## vacuum-separated Hf0.5Zr0.5O2 (100) slab containing 8 cation planes and constructed from the tetragonal structure (space group P42/nmc), indices in the a, b, c = 3.6, 3.6, 5.2 Å setting, Hf/Zr alternating plane by plane, after adsorption of 1 H2O per side per 37 Å² cell
r2SCAN+rVV10 results
remark: not checked against measurements; it may have no barrier to the lower form; only metastable
surface stress along the 5.18 Å cell edge (tensile positive): 0.71 N/m
surface stress f_⊥ (perpendicular to the 5.18 Å cell edge, positive for tension): 1.58 N/m
absolute in-plane shear surface stress parallel to the 5.18 Å cell edge: 0.52 N/m

## the reaction CCHCHCCHCC* → CHCHC* + CCHCC* on Ru(10-15)
harmonic transition-state theory on optB88-vdW//rev-vdW-DF2 results
remark: the same calculation in rev-vdW-DF2 missed its lab check on barriers
log10(k_f/s⁻¹) at 200 °C: 0.2
log10(k_f/s⁻¹) at 300 °C: 2.5
log10(k_f/s⁻¹) at 400 °C: 4.1
log₁₀(k_−1/s⁻¹), reverse step, per site with θ = 1 for each reacting adsorbate, T = 300 °C: 2.7